In3NAs2 (I-4m2) by MS0 -> ΔEf 0.02 eV atom⁻¹
tetragonal Al₄NSb₃ (I-42m) by PBEsol (remark: without LO-TO splitting) -> highest-frequency Γ mode without LO–TO splitting 569 1/cm
monoclinic RhCoNb₁₀ (C2/m), (100) plane strained biaxially by +3% by PET-OMat-S (machine-learned potential) -> strain energy 21.18 meV per atom, mean in-plane stress σ∥ (positive = tensile) 6.294 GPa
orthorhombic Cs₂P₂SO₅ (Imm2) by r²SCAN+D3(BJ) -> theoretical energy gap 4.76 eV
trigonal Al₃Ga₂InSb₆ (P3m1), (11-20) plane strained biaxially by -2% by PBEsol -> frequency of the lowest Γ-point optical mode (negative values denote imaginary frequencies) 25.70 1/cm
tetragonal NiW₂ (I4/mcm) by r2SCAN (remark: without LO-TO splitting) -> highest-frequency Γ mode without LO–TO splitting 351 1/cm
trigonal LaCaCsI₆ (P312) by WC (remark: doubtful: it includes the strain energy of another functional's geometry) -> ΔEf -1.76 eV atom⁻¹
orthorhombic InTi₄ (Immm) by r2SCAN -> theoretical energy gap 0.00 eV